First-principles data

Task: estimate the PBEsol ΔSCF on r2SCAN+rVV10 geometries result for a C atom (in C4H12N2Si; bonded to 3 H and N; one of 4 alike) of reacted SiH2(NMe2)2 (split into C4H12N2Si (on Ir) and 2 × H (on Ir)) on pristine iridium (111) substrate (coverage = 0.98/nm2) (remark: not checked against measurements; other products may be lower; the hole is probably overscreened in this small cell; a charge-transfer final state, so the main line may lie higher).
Answer: core-level C 1s binding-energy shift (relative to C bonded to 3 H and N in gaseous SiH2(NMe2)2, after adding the adsorbate-free surface's work function) 0.05 eV

Task: estimate the HSE06 ΔSCF on r2SCAN+rVV10 geometries result for a C atom (in C3H7O; bonded to 3 H and C; one of 2 alike) of reacted iPrOH (split into C3H7O (on Hf) and H (on O)) on clean monoclinic HfO₂(001) surface (coverage = 0.95/nm2) (remark: not checked against measurements; the surface is metastable, as it has a lower form; other products may be lower).
Answer: C 1s BE shift relative to C bonded to 3 H and C in isolated gas-phase IPA, 2-atom average -0.63 eV

Task: estimate the HSE06 ΔSCF on r2SCAN+rVV10 geometries result for a C atom (bonded to H and 2 C, and to Si of the surface; one of 2 alike) of intact adsorbed aniline on bare Si(111) reconstructed 2×2 with adatoms and rest atoms (coverage = 0.65/nm2) (remark: not checked against measurements; the real surface's full reconstruction is left out).
Answer: C 1s core-level shift (CLS) vs. C bonded to H and 2 C in gas-phase aniline, averaged over 2 such atoms -0.92 eV

Task: estimate the PBEsol ΔSCF on r2SCAN+rVV10 geometries result for a C atom (in a molecule with no bond to the surface; bonded to 2 H, O and C; one of 4 alike) of intact adsorbed Si(OEt)4 on α-cristobalite SiO2(101) with 2.4 OSiMe3 and 2.4 OH per nm² (coverage 0.61 per nm²) (remark: not checked against measurements; one of several forms of this termination).
Answer: shift in C 1s binding energy relative to C bonded to 2 H, O and C in gas-phase Si(OEt)4 (TEOS) -0.71 eV

Q: What does PBEsol ΔSCF on r2SCAN+rVV10 geometries give for a C atom (in CHF2; bonded to H and 2 F, and to O of the surface) of reacted CF2 (turned into CHF2 (with H from the slab, on O)) on TiN(111), with a full layer of O in the places of the next N, and H on one O in three (coverage 1.08 per nm²) (remark: not checked against measurements; an idealized termination; other products may be lower)?
A: The shift in C 1s core ionisation energy (binding energy plus adsorbate-free surface work function) relative to carbon attached to 2 F in CF₂ gas is -3.40 eV.

Q: What does HSE06 ΔSCF on r2SCAN+rVV10 geometries give for a C atom (in C6H18N3Zr; bonded to 3 H and C; one of 2 alike) of the adsorbed product of the step N-Zr(NEtMe)3* + NH3 → N-Zr(NH2)(NEtMe)2* + HNEtMe (earlier: Zr(NEtMe)4 binds at N-H and loses NEtMe as HNEtMe) on β-Si₃N₄(0001) (6.0 NH₂/nm², 6.0 NH/nm²) (coverage = 0.67/nm2) (remark: not checked against measurements; the product may have lower forms)?
A: The core-level C 1s binding-energy shift relative to C bonded to 3 H and C in gaseous Zr(NEtMe)4 is -1.45 eV.

Task: estimate the r2SCAN ΔSCF on r2SCAN+rVV10 geometries result for a C atom (in CO; bonded to O, and to 3 Rh of the surface; one of 2 alike) of reacted dicobalt hexacarbonyl tert-butylacetylene (split into C10H10Co2O4 (on Rh) and 2 × CO (on Rh)) on pristine rhodium (111) substrate (coverage = 1.01/nm2) (remark: not checked against measurements; other products may be lower).
Answer: core-level C 1s binding-energy shift (relative to C bonded to O and Co in gaseous CCTBA, a mean over 6 such atoms, after adding the adsorbate-free surface's work function) -2.86 eV, initial-state part of the C 1s shift (relative to C bonded to O and Co in gaseous CCTBA, a mean over 6 such atoms, after adding the adsorbate-free surface's work function) -0.10 eV and final-state (screening) part of the C 1s shift (relative to C bonded to O and Co in gaseous CCTBA, a mean over 6 such atoms, after adding the adsorbate-free surface's work function) -2.76 eV

Task: estimate the HSE06 ΔSCF result for a C atom (bonded to 1 H at 1.07 Å and 3 Si at 1.82 to 1.85 Å; bonded to the added H; 1.5 Å into the 4H-SiC from the interface at the Si face (0001) of 4H-SiC) at a regular C-C bond with added 2 H (charge 0; 0.6 Å into the 4H-SiC from the interface at the Si face (0001) of 4H-SiC) in a stack of SiO2 on the polar faces of 4H-SiC (model 4) (remark: atoms' shifts narrowly missed their lab check; one small model of the interface; the named bond stays whole, and another breaks).
Answer: C 1s core-level shift relative to the mean binding energy inside defect-free 4H-SiC -0.37 eV

Task: estimate the r2SCAN ΔSCF on r2SCAN+rVV10 geometries result for a C atom (bonded to O and 2 C, and to Co of the surface; one of 2 alike) of intact adsorbed acetylacetone (enol) on bare Co(0001) (coverage 1.19 per nm²) (remark: not checked against measurements).
Answer: core-level C 1s binding-energy shift (relative to C bonded to O and 2 C in gaseous Hacac, C-O 1.25 Å, C-C 1.43 to 1.50 Å, after adding the adsorbate-free surface's work function) -2.52 eV, initial-state part of the C 1s shift (relative to C bonded to O and 2 C in gaseous Hacac, C-O 1.25 Å, C-C 1.43 to 1.50 Å, after adding the adsorbate-free surface's work function) 1.08 eV and final-state (screening) part of the C 1s shift (relative to C bonded to O and 2 C in gaseous Hacac, C-O 1.25 Å, C-C 1.43 to 1.50 Å, after adding the adsorbate-free surface's work function) -3.60 eV

Task: estimate the HSE06 ΔSCF on r2SCAN+rVV10 geometries result for a C atom (in C6H18N3Zr; bonded to 3 H and N; one of 6 alike) of the adsorbed product of the step Ge-H* + Zr(NMe2)4 → Ge-Zr(NMe2)3* + HNMe2 on (2×1)-reconstructed Ge(100) surface with each dimer atom capped by one H (coverage = 0.78/nm2) (remark: not checked against measurements; the product may have lower forms).
Answer: carbon 1s core-level binding-energy shift relative to gas-phase TDMAZ C bonded to 3 H and N, averaged over 8 atoms 0.02 eV

Task: estimate the r2SCAN ΔSCF on r2SCAN+rVV10 geometries result for a C atom (bonded to 3 H and C; one of 3 alike) of intact adsorbed NEt3 on pristine tungsten (110) substrate (coverage = 0.88/nm2) (remark: not checked against measurements; the hole is probably overscreened in this small cell; a charge-transfer final state, so the main line may lie higher).
Answer: core-level C 1s binding-energy shift (relative to C bonded to 3 H and C in gaseous NEt3, after adding the adsorbate-free surface's work function) 0.21 eV and final-state (screening) part of the C 1s shift (relative to C bonded to 3 H and C in gaseous NEt3, after adding the adsorbate-free surface's work function) -1.67 eV

Task: estimate the r2SCAN ΔSCF on r2SCAN+rVV10 geometries result for a C atom (bonded to H, N and C, and to Pd of the surface; one of 2 alike) of intact adsorbed pyridine on pristine palladium (111) substrate (coverage = 0.95/nm2) (remark: not checked against measurements).
Answer: core-level C 1s binding-energy shift (relative to C bonded to H, N and C in gaseous pyridine, after adding the adsorbate-free surface's work function) -1.22 eV, initial-state part of the C 1s shift (relative to C bonded to H, N and C in gaseous pyridine, after adding the adsorbate-free surface's work function) 1.78 eV and final-state (screening) part of the C 1s shift (relative to C bonded to H, N and C in gaseous pyridine, after adding the adsorbate-free surface's work function) -3.00 eV